formula & symmetry & theory & remark & result \\
\hline
WPd6Ga & P4/mmm & r²SCAN & - & Im ε$_{inter}$ at ħω = 3 eV 18; Im ε$_{inter}$ at ħω = 5 eV 6.8 \\
Al$_2$Zn$_{17}$ & R$\bar{3}$m & r²SCAN & - & free-carrier plasma frequency 6.37 eV; r.m.s. Fermi speed 8.70 ×10⁵ m/s; ρ·λ 11.5 ×10⁻¹⁶ Ω m²; minimum plasma energy ħω_p 5.46 eV; largest intraband plasma frequency 6.77 eV; resistivity–mean free path product along the best axis 10.3 ×10⁻¹⁶ Ω m² \\
Sn$_2$Zn$_2$AsP$_3$ & C2 & r²SCAN & - & stiffness matrix element C$_{46}$ 0.0 GPa \\
Pd$_3$MgLa$_2$Si$_4$ & P$\bar{4}$m2 & r²SCAN & - & DOS(E$_F$) 0.35 per eV per atom \\
Mn$_5$Cr$_4$ & I4/mmm & r²SCAN & elastically unstable & volumetric mass density 6.25 g cm⁻³ \\
InPdLa$_2$O$_6$ & P2$_1$/c & r²SCAN & - & largest sphere-integrated spin magnetic moment 0.54 Bohr magnetons; energy change from the most favourable altermagnetic order to the most favourable competing order -12 meV per magnetic atom \\
SrCs$_2$H$_2$Cl$_2$ & I4/mmm & r2SCAN+rVV10 & - & electron DOS effective mass 2.3 m0; conduction-band effective DOS at room temperature 8.6e+19 per cm³; splitting between the lowest and second-lowest conduction bands 0.34 eV; valence-band hole effective mass 2.4 m0; valence-band density-of-states effective mass 13 m0; effective density of states at the valence band edge at room temperature 1.1e+21 per cm³ \\
BiBaK & P6$_3$/mmc & r2SCAN+rVV10 & - & modulus of elasticity in shear 13.7 GPa; Young's modulus 34.5 GPa; transverse contraction ratio 0.25; volumetric mass density 5.34 g cm⁻³; bulk modulus 23.3 GPa; universal elastic anisotropy index 0.49 \\
Zn$_4$MoHf & F$\bar{4}$3m & r²SCAN & - & spectral reflectance R(λ) at 450 nm 50 %; spectral reflectance R(λ) at 550 nm 48 %; spectral reflectance R(λ) at 633 nm 51 %; spectral reflectance R(λ) at 650 nm 51 % \\
W$_2$Si & Fddd & r²SCAN & - & free-carrier plasma frequency 3.32 eV; r.m.s. Fermi speed 3.95 ×10⁵ m/s; ρ·λ 18.8 ×10⁻¹⁶ Ω m²; minimum plasma energy ħω_p 2.72 eV; largest intraband plasma frequency 3.95 eV; resistivity–mean free path product along the best axis 14.1 ×10⁻¹⁶ Ω m² \\
AgPt$_3$Ti$_8$ & P4/mmm & r²SCAN & - & shortest Ti–Pt bond length 2.72 Å; nearest-neighbour Ti–Ti distance 2.77 Å; shortest Ti–Ag bond length 2.87 Å \\
Mg14CrAl & P-6m2 & r²SCAN & - & mean Mg Bader volume 15.7 Å^3; mean Cr Bader volume 57.4 Å^3; mean Al Bader volume 51.7 Å^3 \\
PtPd$_2$Y & P4/mmm & r²SCAN & - & free-carrier plasma frequency 4.88 eV; r.m.s. Fermi speed 5.81 ×10⁵ m/s; ρ·λ 13.0 ×10⁻¹⁶ Ω m²; minimum plasma energy ħω_p 4.51 eV; largest intraband plasma frequency 5.54 eV; resistivity–mean free path product along the best axis 10.4 ×10⁻¹⁶ Ω m² \\
NdAuSb & P63/mmc & r²SCAN & - & fraction of incident sunlight absorbed by an opaque specimen 48 %; visible light transmission (VLT) through a 10 nm film 20 %; width of the photon-energy range with hyperbolic dispersion 0.00 eV; mean interband ε″ (800–2500 nm) 22 \\
K2MgSnTe4 & I-42m & HSE & - & theoretical energy band gap 1.62 eV \\
C$_6$H$_8$N$_2$O$_4$ & P2$_1$/c & r2SCAN+rVV10 & - & per-atom electron population of the occupied N(2p) states 3.6; barycentre of the filled part of the N 2p band referenced to the valence band edge E$_v$ -4.04 eV \\